We ran vdW-DF2 on MgPdZn2 (space group P4/mmm) and found that its calculated bandgap energy is 0.0 eV.
When B4PAsSb2 (space group Pmm2) is calculated with HSE06 hybrid DFT, the calculated bandgap energy is 0.9 eV.
When Rb2NaAgTiSe4 (space group C222) (external pressure of 4 GPa) is calculated with r2SCAN+D3(BJ)-ATM, the calculated bandgap energy is 1.5 eV.
We ran r2SCAN meta-GGA on Al4P2AsSb (space group Amm2) (-0.75% biaxial strain in the (001) plane) and found that its calculated bandgap energy is 0.6 eV.